DFT results

(2×1)-reconstructed Si(100) carrying one H on every dimer atom, etch step (*Si)SiF3 + HF(g) + H2O(g) → *SiH + H2O(g) + SiF4(g) (HF breaking the last Si-Si back bond, with H2O as the proton's relay; once the site has reacted with 2 HF), 1.18 nm² cell / rev-vdW-DF2//r²SCAN+rVV10 (remark: r2SCAN+rVV10 missed its lab check on barriers) / reaction barrier with respect to the adsorbed reactant 1.37 eV / E_TS relative to the separated reactants 0.63 eV / backward barrier from the adsorbed product state 2.43 eV
hydroxylated α-cristobalite SiO2(101) with 4.9 single silanols per nm², reaction O-MoCl4* + GeH4 → O-MoHCl3* + GeH3Cl (ligand swap with a co-reactant; following O-H* + MoCl5 → O-MoCl4* + HCl; the grafted Mo is bonded to one O of the surface), 1.63 nm² cell / HSE06-D3(BJ)//r²SCAN+rVV10 (remark: not checked against measurements) / activation energy with respect to the adsorbed reactant 0.72 eV / TS energy vs. separated reactants 0.53 eV / backward barrier from the adsorbed products 0.90 eV / max(E_j − E_i) over all states i and later states j of the reaction path, including the desorbed state 0.72 eV